Computed values

Within hybrid DFT (HSE06), Au on Ga's site in zinc-blende GaP in F-43m (charge -1, spin 1/2, about Cs symmetry, nucleus: P with 4 Ga at 2.36 to 2.38 Å, 3.85 Å from the atom with the most spin, mean of 2 alike) (remark: the isotropic part lacks core polarization) is found to have an isotropic ³¹P hyperfine coupling constant of 37.9 MHz and a ³¹P dipolar HFC A_dip (A∥ = A_iso + 2A_dip) of 12.8 MHz.